Calculations on Ca2ScPd4Sn3 (P-4m2) with r2SCAN yield a colour CIELAB (L*) of 76, a colour CIELAB (a*) of 6, a colour CIELAB (b*) of 2 and a colour CIELAB (C*) of 6.

Calculations on TaPd2Se3 (P21/m) with r²SCAN+rVV10 yield a colour CIELAB (L*) of 68, a colour CIELAB (a*) of 0.00, a colour CIELAB (b*) of -2 and a colour CIELAB (C*) of 2.

Calculations on MnNi4Pd (F-43m) with r2SCAN yield a colour CIELAB (L*) of 81, a colour CIELAB (a*) of 3, a colour CIELAB (b*) of 0.00 and a colour CIELAB (C*) of 3.

With r2SCAN, we obtain for NbPd9Ga2 (P4/mmm) a colour CIELAB (L*) of 84, a colour CIELAB (a*) of -1, a colour CIELAB (b*) of 3 and a colour CIELAB (C*) of 3.